First-principles data

At the optPBE-vdW level, MnMoN2 (space group P63/mmc, No. 194) (remark: not the ground state) shows a volume of 10.3 Å³/atom. At the SevenNet-0 (machine-learned potential) level, Mg2PtZn (space group P63/mmc) (remark: without LO-TO splitting) shows a maximum zone-center phonon frequency (no LO-TO splitting) of 302 cm-1. At the DFT-PBEsol level, AuHg2InTe4 (space group I-42m, No. 121) shows a volume of 33.6 Å³/atom. According to r2SCAN+rVV10, CdAg2SnTe4 (space group I-42m, No. 121) has a heat of formation of -0.22 eV per atom. At the DFT-HSE06 level, MoSiGe (space group P3212, No. 153) shows a volume of 14.0 Å³/atom. According to PET-OMat-S (machine-learned potential), VMo3N4 (space group P-6m2, No. 187) has a Voigt–Reuss–Hill shear modulus of 220.7 GPa, a polycrystalline Young's modulus (Hill) of 546.9 GPa, an elastic stiffness coefficient c11 of 596.4 GPa, an elastic stiffness coefficient c12 of 204.7 GPa, an elastic stiffness coefficient c13 of 197.2 GPa and an elastic stiffness coefficient c33 of 770.8 GPa. When unstrained BiFeO3 (R3c) is measured, the ordered moment is 3.8 μB (for Fe, approximate). At the DD-PBE0 level, rhombohedral BiFeO3 (space group R3c) (-1% uniaxial strain along [0001]) shows a calculated lowest direct band-gap energy E_dir of 2.029 eV and a largest on-site spin moment of 3.883 μ_B. According to DFT-r2SCAN, SrLa2SnO6 (space group R3, No. 146) (at 4 GPa) has an a of 5.986 angstrom, a ρ of 6.378 g/cm3, a mean nearest-neighbour (NN) spacing of 2.156 angstrom and a mean La-site bond distance (CN = 6) of 2.483 angstrom.